Computed values

| compound | case | functional | remark | closest O···H contact, O of the molecule to H of the surface [angstrom] | closest H···O contact, H of the molecule to O of the surface [angstrom] | net Bader charge on the adsorbed molecule [e] |
|---|---|---|---|---|---|---|
| methylated a-SiO2 (SiOCH model) with 2.8 Si-CH3 and 1.4 OH per nm² | acetic acid adsorbed, 1.45 nm² supercell | r2SCAN+rVV10 | a lower, reacted state exists; one patch of a glass that a learned potential made; the slab may have a lower form | 1.76 | 1.98 | 0.01 |